Computed values

Formula	System	Theory	Remark	Result
elementary step RhO(CH2CHCHCH2)* + * → Rh(CH2CHCHCH2)* + O* on Rh(100)	-	harmonic transition-state theory on optB88-vdW//rev-vdW-DF2	the same calculation in rev-vdW-DF2 missed its lab check on barriers	log10 of the forward rate constant in s⁻¹ (200 °C) 11.1; log10 of the forward rate constant in s⁻¹ (300 °C) 11.5; log10 of the forward rate constant in s⁻¹ (400 °C) 11.8; log10 of the backward rate constant in s⁻¹ (300 °C, per site at unit coverages) 10.4
the reaction IrCl(CO)3* → IrCl(CO)2* + CO* on Si-terminated IrSi(011) (axes b < a < c) precovered with 7.6 CH3 per nm²	1.57 nm² cell	harmonic transition-state theory on rev-vdW-DF2	this method missed its lab check on clean surfaces' barriers; an adsorbed state may be short-lived; the layer rearranges into a higher form than its reference, and a lower one may exist; may be too fast, as any rise to the separated fragments isn't counted	log10 of the forward rate constant in s⁻¹ (200 °C) 2.8; log10 of the forward rate constant in s⁻¹ (300 °C) 4.1; log10 of the forward rate constant in s⁻¹ (400 °C) 5.0
splitting of adsorbed MoF3 into adsorbed MoF2 and one fluorine adatom on the silicon-terminated (10-11) plane of hexagonal MoSi2	-	harmonic transition-state theory on r2SCAN+rVV10//rev-vdW-DF2	the same calculation in rev-vdW-DF2 missed its lab check on barriers; the surface itself rearranges; a bond is so stretched that an adsorbate may be little more than its pieces; the saddle has no imaginary mode on a rigid slab; the path may not begin at the reactant's pose	log10 of the forward rate constant in s⁻¹ (200 °C) 9.8; log10 of the forward rate constant in s⁻¹ (300 °C) 10.2; log10 of the forward rate constant in s⁻¹ (400 °C) 10.5
the reaction cyclo[C(CH2)CCCHCH(O)]* + O* → cyclo[C(CH)CCCHCH(O)]* + OH* on Ir(100)	-	harmonic transition-state theory on RPBE//rev-vdW-DF2	-	log10 of the forward rate constant in s⁻¹ (200 °C, per site at unit coverages) -0.9; log10 of the forward rate constant in s⁻¹ (300 °C, per site at unit coverages) 1.5; log10 of the forward rate constant in s⁻¹ (400 °C, per site at unit coverages) 3.1; log10 of the backward rate constant in s⁻¹ (300 °C, per site at unit coverages) 4.4
the reaction SiH3N(CH3)2* → N(CH3)2* + SiH3* on Si-terminated CoSi2(111) precovered with 3.6 N(CH3)2 per nm²	1.12 nm² cell	harmonic transition-state theory on r2SCAN+rVV10//rev-vdW-DF2	the same calculation in rev-vdW-DF2 missed its lab check on clean surfaces' barriers; the barrier may be too high, as the path starts above the reactants' lowest state; the layer rearranges into a higher form than its reference, and a lower one may exist; the path may rise further; a lower path may have been missed; only an estimate, as no saddle converged; may be too fast, as any rise to the separated fragments isn't counted	log10 of the forward rate constant in s⁻¹ (200 °C) -8.1; log10 of the forward rate constant in s⁻¹ (300 °C) -4.7; log10 of the forward rate constant in s⁻¹ (400 °C) -2.3; log10 of the reaction probability per collision from the gas (300 °C, if the layer doesn't block it) -17.0
dissociation of adsorbed Al(C2H5)3 into adsorbed Al(C2H5)2 and C2H5 on the Al/Sc-terminated Al3Sc(111) surface bearing 2.5 cyclopentadienyl (Cp) per nm²	in-plane cell area 2.03 nm²	harmonic transition-state theory on optB88-vdW//rev-vdW-DF2	the same calculation in rev-vdW-DF2 missed its lab check on clean surfaces' barriers; the surface itself rearranges; may be too fast, as any rise to the separated fragments isn't counted	log10 of the forward rate constant in s⁻¹ (200 °C) 8.7; log10 of the forward rate constant in s⁻¹ (300 °C) 9.4; log10 of the forward rate constant in s⁻¹ (400 °C) 9.8
bond cleavage in CH3CH2I* yielding CH2CH2I* and H* on the (110) facet of Mo after preadsorption of 2.3 C5H4Et per nm²	in-plane cell area 1.75 nm²	harmonic transition-state theory on optB88-vdW//rev-vdW-DF2	the same calculation in rev-vdW-DF2 missed its lab check on clean surfaces' barriers; the path may rise further; only an estimate, as no saddle converged; may be too fast, as any rise to the separated fragments isn't counted; a reactant or product has no intact minimum; further bonds break past the saddle	log10 of the forward rate constant in s⁻¹ (200 °C) 8.9; log10 of the forward rate constant in s⁻¹ (300 °C) 9.4; log10 of the forward rate constant in s⁻¹ (400 °C) 9.8
dissociation of adsorbed SiICH2CHCH2 into adsorbed CH2CHCH2 and SiI on Ni/Si-terminated NiSi(010) (lattice parameters b < a < c)	-	harmonic transition-state theory on rev-vdW-DF2	this method missed its lab check on barriers; the saddle has no imaginary mode on a rigid slab; the barrier may be too low, as DFT didn't follow the whole path	log10 of the forward rate constant in s⁻¹ (200 °C) 1.7; log10 of the forward rate constant in s⁻¹ (300 °C) 3.7; log10 of the forward rate constant in s⁻¹ (400 °C) 5.0; log10 of the backward rate constant in s⁻¹ (300 °C, per site at unit coverages) 3.7
CH3CHC(ads) → CH2CHC(ads) + H(ads) on Al/Cu-terminated θ-CuAl2(101)	-	harmonic transition-state theory on r2SCAN+rVV10//rev-vdW-DF2	the same calculation in rev-vdW-DF2 missed its lab check on barriers	log10 of the forward rate constant in s⁻¹ (200 °C) -1.0; log10 of the forward rate constant in s⁻¹ (300 °C) 1.3; log10 of the forward rate constant in s⁻¹ (400 °C) 3.0; log10 of the backward rate constant in s⁻¹ (300 °C, per site at unit coverages) 1.6
reaction Hf(NH2)CpCl* → Hf(HCl)Cp(NH)* on Hf/N-terminated HfN(100)	-	harmonic transition-state theory on rev-vdW-DF2	this method missed its lab check on barriers; the path's real top is probably higher; probably too high; only an estimate, as no saddle converged	log10 of the forward rate constant in s⁻¹ (200 °C) -18.5; log10 of the forward rate constant in s⁻¹ (300 °C) -12.9; log10 of the forward rate constant in s⁻¹ (400 °C) -8.9
*COH → *CO + *H on the Al/Ru-terminated RuAl(110) facet	-	harmonic transition-state theory on RPBE//rev-vdW-DF2	-	log10 of the forward rate constant in s⁻¹ (200 °C) 5.0; log10 of the forward rate constant in s⁻¹ (300 °C) 6.4; log10 of the forward rate constant in s⁻¹ (400 °C) 7.5; log10 of the backward rate constant in s⁻¹ (300 °C, per site at unit coverages) -5.5
SiH3Cl* dissociation to SiH2Cl* + H* on the (110) face of Si-terminated Mo3Si carrying 3.7 N(CH3)2 per nm²	in-plane cell area 1.35 nm²	harmonic transition-state theory on rev-vdW-DF2	this method missed its lab check on clean surfaces' barriers; an adsorbed state may be short-lived; the layer rearranges into a higher form than its reference, and a lower one may exist; the search may have missed a lower arrangement of the layer	log10 of the forward rate constant in s⁻¹ (200 °C) 10.4; log10 of the forward rate constant in s⁻¹ (300 °C) 10.9; log10 of the forward rate constant in s⁻¹ (400 °C) 11.3
reaction Ru(C2H5)Cp(CO)2* → Ru(C2H5)Cp(CO)* + CO* on Ru(10-11)	-	harmonic transition-state theory on optB88-vdW//rev-vdW-DF2	the same calculation in rev-vdW-DF2 missed its lab check on barriers; the saddle is mainly another motion than the bond's breaking	log10 of the forward rate constant in s⁻¹ (200 °C) 10.0; log10 of the forward rate constant in s⁻¹ (300 °C) 10.5; log10 of the forward rate constant in s⁻¹ (400 °C) 10.9
splitting of chemisorbed MoBr2 into adsorbed MoBr and a bromine adatom on Si-terminated Mo5Si3(110)	-	harmonic transition-state theory on rev-vdW-DF2	this method missed its lab check on barriers	log10 of the forward rate constant in s⁻¹ (200 °C) -1.7; log10 of the forward rate constant in s⁻¹ (300 °C) 0.8; log10 of the forward rate constant in s⁻¹ (400 °C) 2.6; log10 of the backward rate constant in s⁻¹ (300 °C, per site at unit coverages) 4.8
splitting of chemisorbed CH2NH into adsorbed CHNH and a hydrogen adatom on Al-terminated NiAl(100)	-	harmonic transition-state theory on r2SCAN+rVV10//rev-vdW-DF2	the same calculation in rev-vdW-DF2 missed its lab check on barriers	log10 of the forward rate constant in s⁻¹ (200 °C) 5.9; log10 of the forward rate constant in s⁻¹ (300 °C) 7.2; log10 of the forward rate constant in s⁻¹ (400 °C) 8.2; log10 of the backward rate constant in s⁻¹ (300 °C, per site at unit coverages) 3.9; log10 of the reaction probability per collision from the gas (300 °C) 0.0
elementary step AlI* → Al* + I* on the mixed Al/Co-terminated CoAl(110) surface bearing 5.5 pre-adsorbed P per nm²	in-plane cell area 0.91 nm²	harmonic transition-state theory on rev-vdW-DF2	this method missed its lab check on clean surfaces' barriers; the program warned about an electronic state	log10 of the forward rate constant in s⁻¹ (200 °C) 0.0; log10 of the forward rate constant in s⁻¹ (300 °C) 2.1; log10 of the forward rate constant in s⁻¹ (400 °C) 3.6
reaction Ti(N(CH3)2)Cl2* → TiCl2* + N(CH3)2* on Si-terminated C49-TiSi2(021) (axes a < c < b)	-	harmonic transition-state theory on optB88-vdW//rev-vdW-DF2	the same calculation in rev-vdW-DF2 missed its lab check on barriers	log10 of the forward rate constant in s⁻¹ (200 °C) 10.1; log10 of the forward rate constant in s⁻¹ (300 °C) 10.5; log10 of the forward rate constant in s⁻¹ (400 °C) 10.8; log10 of the backward rate constant in s⁻¹ (300 °C, per site at unit coverages) 8.2
reaction AlH3(N(CH3)3)* → AlH3* + N(CH3)3* on Al/Rh-terminated RhAl(110) precovered with 15.8 Rh per nm²	in-plane cell area 1.01 nm²	harmonic transition-state theory on RPBE//rev-vdW-DF2	an adsorbed state may be short-lived; it may split as it lands; only an estimate, as no saddle converged; may be too fast, as any rise to the separated fragments isn't counted	log10 of the forward rate constant in s⁻¹ (200 °C) -7.2; log10 of the forward rate constant in s⁻¹ (300 °C) -3.6; log10 of the forward rate constant in s⁻¹ (400 °C) -1.1
the reaction ZrF4* + AlCl3* → AlCl3F* + ZrF3* on Al-terminated D023-ZrAl3(110)	-	harmonic transition-state theory on r2SCAN+rVV10//rev-vdW-DF2	the same calculation in rev-vdW-DF2 missed its lab check on barriers	log10 of the forward rate constant in s⁻¹ (200 °C, per site at unit coverages) -0.2; log10 of the forward rate constant in s⁻¹ (300 °C, per site at unit coverages) 2.2; log10 of the forward rate constant in s⁻¹ (400 °C, per site at unit coverages) 3.8; log10 of the backward rate constant in s⁻¹ (300 °C, per site at unit coverages) 10.2
reaction Al(CH3)3* → Al(CH3)2* + CH3* on Al-terminated γ-TiAl(110) precovered with 17.5 F per nm²	in-plane cell area 1.37 nm²	harmonic transition-state theory on RPBE//rev-vdW-DF2	the surface itself rearranges; an adsorbed state may be short-lived; the layer has a lower arrangement that the search missed; the barrier may be too high, as the path starts above the reactants' lowest state; the search may have missed a lower arrangement of the layer; may include a further rebuilding of the surface	log10 of the forward rate constant in s⁻¹ (200 °C) 1.6; log10 of the forward rate constant in s⁻¹ (300 °C) 3.4; log10 of the forward rate constant in s⁻¹ (400 °C) 4.7
the reaction CHCHCHCHCCH* → CHCCHCHCCH* + H* on W(110)	-	harmonic transition-state theory on RPBE//rev-vdW-DF2	-	log10 of the forward rate constant in s⁻¹ (200 °C) 8.2; log10 of the forward rate constant in s⁻¹ (300 °C) 9.1; log10 of the forward rate constant in s⁻¹ (400 °C) 9.8; log10 of the backward rate constant in s⁻¹ (300 °C, per site at unit coverages) -2.5
Ta(CH3O)4* + CH3O* formation from Ta(CH3O)5* on the (10-11) plane of ε-TaN with a terminating N layer	-	harmonic transition-state theory on rev-vdW-DF2	this method missed its lab check on barriers	log10 of the forward rate constant in s⁻¹ (200 °C) 8.1; log10 of the forward rate constant in s⁻¹ (300 °C) 8.9; log10 of the forward rate constant in s⁻¹ (400 °C) 9.5; log10 of the backward rate constant in s⁻¹ (300 °C, per site at unit coverages) -2.7; log10 of the reaction probability per collision from the gas (300 °C) 0.0
F elimination from adsorbed AlCl3F to adsorbed AlCl3 on Al-terminated Al3Ta(110) already carrying 8.6 F/nm²	in-plane cell area 1.4 nm²	harmonic transition-state theory on r2SCAN+rVV10//rev-vdW-DF2	the same calculation in rev-vdW-DF2 missed its lab check on clean surfaces' barriers; the surface itself rearranges; an adsorbed state may be short-lived; only an estimate, as no saddle converged; may be too fast, as any rise to the separated fragments isn't counted	log10 of the forward rate constant in s⁻¹ (200 °C) -7.8; log10 of the forward rate constant in s⁻¹ (300 °C) -4.1; log10 of the forward rate constant in s⁻¹ (400 °C) -1.5
SiI2OCH3* → CH3O* + SiI2* on the Si-terminated HfSi(210) surface (b < c < a)	-	harmonic transition-state theory on RPBE//rev-vdW-DF2	-	log10 of the forward rate constant in s⁻¹ (200 °C) 7.4; log10 of the forward rate constant in s⁻¹ (300 °C) 8.4; log10 of the forward rate constant in s⁻¹ (400 °C) 9.1; log10 of the backward rate constant in s⁻¹ (300 °C, per site at unit coverages) 4.6